Task: estimate the r2SCAN+U result for gadolinium vanadium fluoride (GdVF6) [Fm-3m].
Answer: fully spin-polarised energy range at the top of the valence band 3.09 eV and energy separation between the spin-up and spin-down conduction band minima 1.16 eV

Task: estimate the r²SCAN result for scandium rhodium antimonide (ScRhSb2) [P-3m1].
Answer: D(EF) 0.40 per eV per atom

Task: estimate the r2SCAN+U result for barium nickel rhodium oxide (Ba2NiRhO6) [Fm-3m].
Answer: absolute value of the nuclear quadrupole coupling constant of oxygen 7.02 MHz and highest NQR transition frequency for O 2.11 MHz

Task: estimate the r²SCAN result for Rb2HgSe2O6 [R-3m].
Answer: me* 0.53 m_e